Computed values

1. Al6ZrSc2 (10-10) surface in P6/mmm, 19.9 Å thick: r²SCAN+rVV10 vacuum work function 4.4 eV
2. ZnAgAu2, film, in (110) orientation,, ca. 10 Å thick, outermost silver exchanged for indium: BEEF-vdW vacuum work function 4.7 eV
3. PdRh2 (100) surface in I4/mmm, 4.0 Å thick: PBEsol vacuum work function 4.7 eV
4. Sr3PtGa3Ge2 in P-62m, (10-10) surface, 18.6 Å film: HSE12s vacuum work function 2.8 eV
5. Al2Y4O (100) surface in I4/mmm, 11.4 Å thick: r2SCAN vacuum work function 3.0 eV
6. BiInS2, film, in (100) orientation,, ≈12-Å-thick layer, indices in the ordered crystal's lattice basis: r2SCAN (remark: doubtful) vacuum work function 4.5 eV
7. Co4Mn (101) surface in I4/m, 8.7 Å thick: PBEsol vacuum work function 4.5 eV
8. Zr2Si in I4/mmm, (100) surface, 3.9 Å film: r²SCAN+rVV10 vacuum work function 3.6 eV